DFT results

[rev-vdW-DF2] elementary step Si2H6* → 2SiH3* on silicon-terminated PtSi(011) (indexed with b < a < c) (remark: this method missed its lab check): E_TS − E_IS, with the adsorbed reactant as initial state = 0.55 eV, apparent activation barrier, referenced to the gas-phase reactant = 0.20 eV
[rev-vdW-DF2] decomposition of *Rh(CH2CHCH2)3 to *Rh(CH2CHCH2)2 and *CH2CHCH2 on NH-modified Rh(111) (NH coverage 3.8 nm⁻²), lateral cell area: 1.57 nm² (remark: this method missed its lab check on clean surfaces' barriers; only an estimate, as no saddle converged): E_TS − E_IS, with the adsorbed reactant as initial state = 0.47 eV